Computed values

| crystal | space group | case | experiment | functional | remark | result |
|---|---|---|---|---|---|---|
| hexagonal Fe3GaC2 | P6_3/mmc, hexagonal | - | - | PET-OMat-S (machine-learned potential) | - | lowest ω_opt(Γ) (< 0 if imaginary) 53.04 cm-1 |
| stannite Cu2MnGeSe4 | - | - | - | GGA-PBEsol | - | lowest ω_opt(Γ) (< 0 if imaginary) 54.15 cm-1 |
| ZrW2VC4 | C2/m | - | - | MACE-MPA-0 (machine-learned potential) | - | lowest ω_opt(Γ) (< 0 if imaginary) 75.82 cm-1 |
| orthorhombic Hf2CrMoN2 | Amm2, orthorhombic | - | - | GGA-PBEsol | - | lowest ω_opt(Γ) (< 0 if imaginary) 59.51 cm-1 |
| trigonal RuAgF6 | P-31c, trigonal | - | - | GGA-PBEsol | - | lowest ω_opt(Γ) (< 0 if imaginary) 48.27 cm-1 |
| C4H12Br4CuN2 | C2/c | at 3 GPa | - | HSE06+D3 | - | lowest ω_opt(Γ) (< 0 if imaginary) 36.81 cm-1 |
| orthorhombic TiSi | Cmmm, orthorhombic | under uniaxial strain of +1.5% in the [001] direction, other dimensions fixed | - | MACE-MPA-0 (machine-learned potential) | - | lowest ω_opt(Γ) (< 0 if imaginary) 137.3 cm-1 |
| anatase TiO2 | I41/amd | +2% biaxial strain in the (001) plane, other dimensions held | unstrained TiO2 (anatase, I41/amd): electronic permittivity = 6.25 (at 600 nm), refractive index = 2.6 (at 589 nm, natural mineral), size of the birefringence = 0.073 (at 589 nm) | GGA-PBEsol | - | lowest ω_opt(Γ) (< 0 if imaginary) 73.65 cm-1; mean electronic dielectric constant ε_∞ 6.791; directionally averaged long-wavelength refractive index 2.606; birefringence Δn (n_e − n_o) -0.082 |
| orthorhombic CO2 | Pnma, orthorhombic | pressure: 1 GPa | - | rVV10 | - | lowest ω_opt(Γ) (< 0 if imaginary) 52.64 cm-1 |
| tetragonal TiCo3Al2 | P4/mmm, tetragonal | - | - | r²SCAN | doubtful | lowest ω_opt(Γ) (< 0 if imaginary) 151.7 cm-1 |
| orthorhombic Au9CuNi2 | Cmmm, orthorhombic | - | - | EAM (force field) | - | lowest ω_opt(Γ) (< 0 if imaginary) 61.90 cm-1 |
| rhombohedral Ag2TeI6 | R-3, rhombohedral | - | - | rVV10 | - | lowest ω_opt(Γ) (< 0 if imaginary) 21.86 cm-1 |
| tetragonal Rb2CdSiTe4 | I-42m, tetragonal | - | - | PET-OMAD-S (machine-learned potential) | - | lowest ω_opt(Γ) (< 0 if imaginary) 36.14 cm-1 |
| tetragonal Al2Zr2TeSe | P4mm, tetragonal | - | - | GGA-PBEsol | - | lowest ω_opt(Γ) (< 0 if imaginary) 55.03 cm-1; reflectance (589 nm) 59.42 %; refractive index n (λ = 589 nm) 2.762; extinction coefficient at 589 nm 3.616; refractive index n (λ = 193 nm) 1.247; extinction coefficient at 193 nm 2.597 |
| trigonal VRu2TiN4 | P3m1, trigonal | - | - | PET-OMat-S (machine-learned potential) | - | lowest ω_opt(Γ) (< 0 if imaginary) -115.2 cm-1 |
| triclinic Pd2Co13 | P-1, triclinic | - | - | PET-OMat-S (machine-learned potential) | - | lowest ω_opt(Γ) (< 0 if imaginary) 109.7 cm-1 |
| tetragonal Mg2SnSiN4 | I-4, tetragonal | under uniaxial strain of +2% in the [001] direction, other dimensions fixed | - | GGA-PBEsol | - | lowest ω_opt(Γ) (< 0 if imaginary) 222.4 cm-1; mean electronic dielectric constant ε_∞ 5.289; directionally averaged long-wavelength refractive index 2.300; birefringence Δn (n_e − n_o) 0.094 |
| hcp In | - | - | - | GGA-PBEsol | - | lowest ω_opt(Γ) (< 0 if imaginary) 40.23 cm-1 |
| Ta4Ni | I4/m | - | - | PET-OMat-S (machine-learned potential) | - | lowest ω_opt(Γ) (< 0 if imaginary) 99.41 cm-1 |
| tetragonal Mn2Ir4InAl | P4/mmm, tetragonal | - | - | GGA-PBEsol | - | lowest ω_opt(Γ) (< 0 if imaginary) 85.42 cm-1 |
| tetragonal GaAl4N5 | I-4, tetragonal | under uniaxial strain of +3% in the [110] direction, other dimensions fixed | - | GGA-PBEsol | - | lowest ω_opt(Γ) (< 0 if imaginary) 239.1 cm-1; mean electronic dielectric constant ε_∞ 4.924; directionally averaged long-wavelength refractive index 2.219 |
| monoclinic SnGe3Se2Te2 | Pm, monoclinic | - | - | rev-vdW-DF2 | - | lowest ω_opt(Γ) (< 0 if imaginary) 21.32 cm-1 |
| L12 TiNi3 | Pm-3m, cubic | - | - | PET-OMat-S (machine-learned potential) | - | lowest ω_opt(Γ) (< 0 if imaginary) 199.7 cm-1 |
| monoclinic CaWS4 | P2/c, monoclinic | - | - | PET-MAD-S 1.6 (machine-learned potential) | - | lowest ω_opt(Γ) (< 0 if imaginary) 69.18 cm-1 |